Q: What does MACE-MPA-0 (machine-learned potential) give for rhombohedral In2ZnGeO6 [#146]?
A: The compression modulus is 99 GPa.

Task: estimate the HSE06 result for ε-tetramanganese nitride (at a pressure of 6 GPa) (remark: without LO-TO splitting).
Answer: highest-frequency Γ mode without LO–TO splitting 605 cm⁻¹

Task: estimate the PBEsol result for orthorhombic silver antimony selenide (AgSbSe2) [#62] (in the unit cell of AgSbS2) (remark: without LO-TO splitting).
Answer: highest-frequency Γ mode without LO–TO splitting 254 cm⁻¹

Q: What does WC give for HfRuTe [F-43m] (remark: doubtful: the gap is so narrow that the bands may be inverted)?
A: The reciprocal of the direction-averaged inverse hole effective mass is 0.281 m₀.

Task: estimate the HSE06 result for YCuMo2O8 [P-1].
Answer: compression modulus 91 GPa

Task: estimate the PBEsol result for tetragonal Mg-Zr-Ru-Au compound MgZrRuAu [#99].
Answer: mean atomic volume 17.2 Å^3/atom

Task: estimate the r²SCAN+D3(BJ)-ATM result for Cu5Ge [Cmmm] (on the lattice of Cu5Si).
Answer: density of electronic states g(E) within roughly 0.2 eV on either side of the Fermi level 0.287 states/eV per atom

Task: estimate the r²SCAN-L result for hexagonal scandium platinum gallium silicide (Sc3PtGa3Si2) [#189].
Answer: density of electronic states g(E) within roughly 0.2 eV on either side of the Fermi level 0.451 states/eV per atom

Task: estimate the vdW-DF3-opt1 result for InGaSe2 [P3m1].
Answer: calculated energy band gap 0.23 eV

Task: estimate the r2SCAN result for tetragonal Li-Ba-In-Bi compound LiBaInBi2 [#119].
Answer: volumetric mass density 7.007 g/cm^3, average nearest-neighbor distance 3.144 Å, lattice parameter along the a axis 4.651 Å, c 14.84 Å and ⟨dNN⟩ (In site, 8-fold coordination) 3.139 Å

Task: estimate the HSE06 result for triclinic Sn3Mg4GeSb8 [#1].
Answer: calculated energy band gap 0.98 eV

Q: What does SCAN+rVV10 give for hexagonal CSi3 [#187] (+2.25% biaxial strain in (0001), no Poisson relaxation)?
A: The density of electronic states g(E) within roughly 0.2 eV on either side of the Fermi level is 0.111 states/eV per atom, the energy relative to the unstrained structure is 13.10 meV/atom and the avg. in-plane stress (+ = tension) is 6.212 GPa.

Q: What does PBEsol give for hexagonal Rh-Ga compound Rh3Ga [#194]?
A: The wavenumber of the lowest-lying optical phonon at the Brillouin zone centre (negative if imaginary) is -41.99 cm⁻¹.

Q: What does r2SCAN give for TiTa [P21/m]?
A: The density of electronic states g(E) within roughly 0.2 eV on either side of the Fermi level is 1.278 states/eV per atom, the average vF is 2.732 10⁵ m/s, the direction-averaged ωp is 4.455 eV and the ρ × λ (directional average) is 8.979 10⁻¹⁶ Ω m².

Q: What does rev-vdW-DF2 give for tetragonal In3CuN2S2 [#115]?
A: The wavenumber of the lowest-lying optical phonon at the Brillouin zone centre (negative if imaginary) is 58.58 cm⁻¹.

Task: estimate the SCAN result for LiHfRhPb [F-43m].
Answer: formation energy from the elements -0.62 eV per atom